Calculated properties

Formula, Symmetry, Case, Theory, Remark, Result
GaIn2Mg6(10-10) slab, "P-62m, no. 189", 20.8 Å film, DFT-r2SCAN, -, mean nearest-neighbour distance 2.893 Å; film thickness t from the outermost nuclear positions 19.06 Å; shortest interatomic contact 2.786 Å
SnZnKCs, "P21/m, no. 11", "Rb_{Cs}, 1 in 8", DFT-HSE06, -, calculated largest energy gap near the Fermi level 0.653 eV; calculated energy gap between occupied and unoccupied states 0.653 eV
RhMg2Sr(001) slab, "Cmcm, no. 63", 8.0 Å film, DFT-HSE06, -, electronic DOS in a window of about ±0.2 eV centered on the Fermi energy 0.436 states/eV per atom
In4Ga4As3Sb5, Pmm2, "Se substituting for As (site 3 of 3), 1 in 6", SevenNet-0 (machine-learned potential), -, substitution energy -0.45 eV
NbPtSi, Pnma, "(010) surface, 3.8 Å film", PET-OMAD-S (machine-learned potential), -, surface energy 2.35 J/m2
PtSSe, "P-3m1, no. 164", "Ga_{Pt}, 1 in 8", rSCAN, doubtful: it includes the strain energy of another functional's geometry, substitution energy -0.06 eV
RhLiS2, "P-3m1, no. 164", -, DFT (LDA), -, electron effective mass 0.59 m₀
Ba4SbBr5, "C2/m, no. 12", -, DFT-PBEsol, without LO-TO splitting, highest Γ-point phonon frequency 122 cm-1
ordered KAuSe1.75S0.25, "Imm2, no. 44", -, DD-PBE0, -, calculated band gap 1.76 eV
Zn2Au3Sr, "P6/mmm, no. 191", "Li_{Zn}, 8.33% Li", DFT-r2SCAN, -, a 5.833 Å; cell length c 4.085 Å; average distance from the dopant site to its 6 nearest neighbors 2.644 Å; change in cell volume per atom -0.150 %
ZrTl4Te4(110) slab, "C2/m, no. 12", 8.1 Å film, HISS+SOC, -, ionisation energy 4.96 eV
Al3CoTi4(010) slab, "Cm, no. 8", 4.5 Å film, DFT (LDA), doubtful: it includes the strain energy of another functional's geometry, surface energy 2.26 J/m2